First-principles data

InGaZnO₄ (amorphous, low density, 5.24 g/cm³), O atom (bonded to 2 Ga and 1 Zn; 2.84 Å from the defect) at an O vacancy holding one H (charge -1; as H on metal; the missing O was bonded to 2 In and 1 Ga; nearest metals Ga at 1.8 Å, In at 2.2 Å, In at 2.5 Å, Ga at 3.2 Å and In at 3.5 Å) by LAK on r2SCAN geometries (remark: such values missed their lab check; a learned potential made the glass; metals trap two of the electrons, and in HSE06 such forms are almost never as stable as charge +1; includes a lasting rearrangement of the glass) → C_Q (e²qQ/h) of ¹⁷O 4.93 MHz
amorphous indium zinc oxide with an atomic In:Zn ratio of 1:3, O atom (bonded to 1 In and 4 Zn; 3.11 Å from the defect) at an O vacancy holding one H (charge -1; as H on metal; the missing O was bonded to 1 In and 3 Zn; nearest metals Zn at 1.5 Å, Zn at 1.7 Å, Zn at 1.8 Å, Zn at 2.6 Å and Zn at 2.9 Å) by HSE06 on r2SCAN geometries (remark: such values missed their lab check; a learned potential made the glass; metals trap two of the electrons, and in HSE06 such forms are almost never as stable as charge +1) → C_Q (e²qQ/h) of ¹⁷O 2.06 MHz